CdMgTeS (Pm, no. 6), +5.4% shear strain between [001] and [010] by r2SCAN+D3(BJ) -> theoretical smallest direct gap 1.440 eV
CdBa2H6 (P-3m1, no. 164), on the lattice of Ba2MgH6 by revTPSS -> theoretical smallest direct gap 1.919 eV